Crystal & Functional & Remark & log10 of the thermal desorption rate constant k$_{des}$ in s⁻¹ at 200 °C & log10 of the thermal desorption rate constant k$_{des}$ in s⁻¹ at 300 °C & log10 of the thermal desorption rate constant k$_{des}$ in s⁻¹ at 400 °C \\
\hline
Si$_{2}$Cl$_{6}$ adsorbed on the (010) surface of ScSi with mixed Sc/Si termination (lattice parameters c < a < b) & detailed balance with unit sticking on r2SCAN+rVV10//rev-vdW-DF2 & the same calculation in rev-vdW-DF2 missed its lab check on binding energies; some starts fell apart, so it may be short-lived & -22.7 & -15.9 & -11.1 \\
NH$_{3}$ adsorbed on the (100) facet of NiAl with Al as the terminating layer & detailed balance with unit sticking on r2SCAN+rVV10//rev-vdW-DF2 & the same calculation in rev-vdW-DF2 missed its lab check on binding energies & 1.0 & 3.4 & 5.1 \\
AlH2Cp adsorbed on Al/Ru-terminated RuAl(110) & detailed balance with unit sticking on optB88-vdW//rev-vdW-DF2 & the same calculation in rev-vdW-DF2 missed its lab check on binding energies; an adsorbate's ring lies on the surface, and has nearly left its metal & -23.9 & -16.5 & -11.3 \\
CH3CHCH2 adsorbed on Al/Cu-terminated η2-CuAl(001) (axes b < c < a) & detailed balance with unit sticking on RPBE//rev-vdW-DF2 & the same calculation in rev-vdW-DF2 missed its lab check on binding energies & 12.0 & 12.9 & 13.6 \\
cyclo-C(CH$_{2}$)CHCHCHCH/HfN(100) (Hf/N termination) & detailed balance with unit sticking on rev-vdW-DF2 & this method missed its lab check on binding energies & -17.0 & -11.0 & -6.8 \\
AlH2Cp adsorbed on Al-terminated Ni2Al3(10-11) & detailed balance with unit sticking on optB88-vdW//rev-vdW-DF2 & the same calculation in rev-vdW-DF2 missed its lab check on binding energies; an adsorbate's ring lies on the surface, and has nearly left its metal & -5.3 & -0.8 & 2.2 \\
N(CH$_{3}$)$_{3}$* on Al-terminated D0₂₃ (tI16) ZrAl$_{3}$(110) & detailed balance with unit sticking on r2SCAN+rVV10//rev-vdW-DF2 & the same calculation in rev-vdW-DF2 missed its lab check on binding energies & 4.3 & 6.4 & 7.8 \\